Ba-Pd-Pt-In compound Ba2PdPt3In4 [#115] by DFT-r2SCAN → nearest neighbours (Pd–In) 2.71 Å, nearest neighbours (Pt–In) 2.71 Å, nearest neighbours (Ba–Pd) 3.49 Å
Y2Pt4CuAs3 (yttrium platinum copper arsenide) [#115] by DFT-r2SCAN → nearest neighbours (Pt–As) 2.38 Å, nearest neighbours (Pt–Cu) 2.48 Å, nearest neighbours (Y–As) 3.22 Å